First-principles data

Pt$_{4}$SSe$_{3}$Te$_{4}$ (P3m1), Cu$_\text{i}$ (q = 0) defect, 36-atom cell, μ$_{i}$ = μ$_{i}$(pure element); PET-MAD-S 1.6 (machine-learned potential) (remark: doubtful: it includes the strain energy of another functional's geometry); E$_{form}$: 1.1 eV